Computed values

crystal  symmetry  theory  result
monoclinic InAl3AsSb3  #8  HSE06 hybrid DFT  calculated smallest direct gap 0.989 eV
tetragonal Sc-W-Ru compound Sc3WRu4  #123  HSE06 hybrid DFT  heat of formation -0.60 eV per atom